Calculations on SnHf2S2Se4 (space group P3m1, No. 156) (at p = 2 GPa) with HSE06+D3 yield a mean electron effective mass of 0.42 electron masses. Calculations on CsGeSb (space group P63mc, No. 186) with TPSS yield a mean electron effective mass of 0.63 electron masses. With HSE, we obtain for MgLa2SiO6 (space group R-3) (-3.6% biaxial strain in the (0001) plane) a mean electron effective mass of 0.50 electron masses. With rev-vdW-DF2, we obtain for gamma-selenium dioxide (-3% (001) biaxial strain) (remark: doubtful) a mean electron effective mass of 1.75 electron masses. With HSE06+D3(BJ), we obtain for benzene (space group Pbca, No. 61) (+0.75% (010) biaxial strain) a mean electron effective mass of 1.67 electron masses. Calculations on MgCd3SeTe3 (space group P3m1) with MN15-L yield a mean electron effective mass of 0.14 electron masses. With LDA, we obtain for hcp argon (space group P63/mmc, No. 194) a mean electron effective mass of 0.49 electron masses. As measured, Ar (solid, Fm-3m) has an electron mass of 0.5 m_e (from Wannier series of Xe impurity, impurity exciton spectra). With r2SCAN+D3(BJ), we obtain for C9H5N (space group P-1, No. 2) (+3% biaxial strain parallel to (010), zero out-of-plane strain) a mean electron effective mass of 2.41 electron masses.